Q: What does optB88-vdW//rev-vdW-DF2 give for the reaction SiI2(CH3)2* → SiI(CH3)2* + I* on Mo(110) (remark: not checked against measurements)?
A: The reaction energy relative to isolated adsorbed species, without coadsorbate interactions is -0.44 eV.

Q: What does RPBE//rev-vdW-DF2 give for Al(CH3CH(CH2)CH3)Cl(ad) dissociation to Al(CH3CH(CH2)CH3)(ad) + Cl(ad) over NiAl(110) (Al/Ni termination) (remark: this method puts whole depositions too far uphill)?
A: The reaction energy relative to isolated adsorbed species, without coadsorbate interactions is 0.43 eV.

Task: estimate the RPBE//rev-vdW-DF2 result for Al(C2H5)2* → Al(C2H5)* + C2H5* on Al-terminated RuAl(100) (remark: this method puts whole depositions too far uphill).
Answer: reaction energy relative to isolated adsorbed species, without coadsorbate interactions 0.19 eV

Q: What does optB88-vdW//r2SCAN+rVV10 give for the reaction MoOCl4 → MoOCl3* + Cl* on amorphous WO3 surface bearing 4.1 OH groups per square nanometer, a model of the native oxide on W metal (1.46 nm² supercell) (remark: not checked against measurements; one patch of a glass that a learned potential made)?
A: The energy change of reaction from isolated reactants to adsorbed products is -1.20 eV.